DFT results

Formula & System & Theory & Remark & Result \\
\hline
amorphous In-Ga-Zn oxide (In:Ga:Zn = 1:2:1) & O atom (neighbours In at 2.07 Å (which has 5 O), In at 2.09 Å (6 O), In at 2.12 Å (6 O)), defect-free, quenched sample 6, 1 eV broadening, energy scale calibrated to ZnO's measured peak & LAK with a full core hole on r2SCAN geometries & not checked against measurements; a learned potential made the glass & cross section at the 1st of 3 maxima in the O K-edge NEXAFS spectrum 1.00 Mb; O K-edge XANES peak height (absolute cross section, 2nd of 3 peaks) 0.67 Mb; σ_abs at the 3rd of 3 O K-edge peaks 0.67 Mb \\
amorphous gallium zinc oxide with an atomic Ga:Zn ratio of 1:1 & O atom (neighbours Ga at 1.83 Å (which has 4 O), Ga at 1.85 Å (4 O), Zn at 2.05 Å (4 O)), no defects, quench #3, broadening = 1 eV, energy calibrated to expt. ZnO peak & LAK with a full core hole on r2SCAN geometries & not checked against measurements; a learned potential made the glass & cross-section at the top of the only O K-edge NEXAFS peak 1.09 Mb \\
non-crystalline Ga₂O₃ & O atom (neighbours Ga at 1.86 Å (which has 4 O), Ga at 1.86 Å (4 O), Ga at 1.93 Å (4 O)), no defects, quench #6, broadening = 1 eV, energy calibrated to expt. ZnO peak & r2SCAN with half a core hole & not checked against measurements; a learned potential made the glass & cross section at the 1st of 2 maxima in the O K-edge NEXAFS spectrum 1.09 Mb; O K-edge XANES peak height (absolute cross section, 2nd of 2 peaks) 1.49 Mb \\
amorphous indium zinc oxide with an atomic In:Zn ratio of 1:5 & O atom (of a hydroxyl; neighbours Zn at 1.99 Å (which has 4 O), Zn at 2.04 Å (4 O), Zn at 2.16 Å (5 O); H at 1.024 Å; 1.02 Å from the defect) at interstitial H (charge +1; as a hydroxyl; nearest metals Zn at 2.2 Å, Zn at 2.4 Å, Zn at 2.5 Å, Zn at 2.6 Å and Zn at 3.0 Å), broadening = 1 eV, energy calibrated to expt. ZnO peak & r2SCAN with half a core hole & not checked against measurements; a learned potential made the glass; includes a lasting rearrangement of the glass & cross section at the 1st of 2 maxima in the O K-edge NEXAFS spectrum 1.06 Mb; O K-edge XANES peak height (absolute cross section, 2nd of 2 peaks) 1.07 Mb \\
a-InGaZnO (In:Ga:Zn = 1:1:4) & mean spectrum of 48 random O atoms, free of defects, 1 eV spectral broadening, measured ZnO peak used as the energy calibration standard & LAK with a full core hole on r2SCAN geometries & not checked against measurements; a learned potential made the glass & cross-section at the top of the only O K-edge NEXAFS peak 0.93 Mb \\
a-InGaZnO (In:Ga:Zn = 2:3:1) & O atom (neighbours Ga at 1.84 Å (which has 4 O), In at 2.20 Å (6 O), In at 2.21 Å (5 O)), no defects, quench #6, broadening = 1 eV, energy calibrated to expt. ZnO peak & LAK with a full core hole on r2SCAN geometries & not checked against measurements; a learned potential made the glass & cross section at the 1st of 5 maxima in the O K-edge NEXAFS spectrum 1.21 Mb; O K-edge XANES peak height (absolute cross section, 2nd of 5 peaks) 0.84 Mb; σ_abs at the 3rd of 5 O K-edge peaks 0.51 Mb; cross section at the 4th of 5 maxima in the O K-edge XANES 0.38 Mb; cross section at the 5th of 5 maxima in the O K-edge XANES 0.35 Mb \\
a-InGaZnO (In:Ga:Zn = 3:2:1) & O atom (neighbours Ga at 1.86 Å (which has 4 O), Ga at 1.93 Å (5 O), In at 2.28 Å (6 O), In at 2.37 Å (6 O)), no defects, quench #8, broadening = 1 eV, energy calibrated to expt. ZnO peak & r2SCAN with a full core hole & not checked against measurements; a learned potential made the glass & cross section at the 1st of 2 maxima in the O K-edge NEXAFS spectrum 1.32 Mb; O K-edge XANES peak height (absolute cross section, 2nd of 2 peaks) 0.87 Mb \\
amorphous indium gallium oxide with an atomic In:Ga ratio of 1:2 & O atom (neighbours Ga at 1.85 Å (which has 4 O), Ga at 1.89 Å (4 O), Ga at 2.05 Å (5 O); 2.8 Å from the defect) at an O vacancy (charge +2; the missing O was bonded to 1 In and 2 Ga; nearest metals In at 2.1 Å, Ga at 2.2 Å, Ga at 2.4 Å, Ga at 3.0 Å and Ga at 3.7 Å), broadening = 1 eV, energy calibrated to expt. ZnO peak & r2SCAN with half a core hole & not checked against measurements; a learned potential made the glass; includes a lasting rearrangement of the glass & cross section at the 1st of 4 maxima in the O K-edge NEXAFS spectrum 1.17 Mb; O K-edge XANES peak height (absolute cross section, 2nd of 4 peaks) 0.70 Mb; σ_abs at the 3rd of 4 O K-edge peaks 0.69 Mb; cross section at the 4th of 4 maxima in the O K-edge XANES 0.53 Mb \\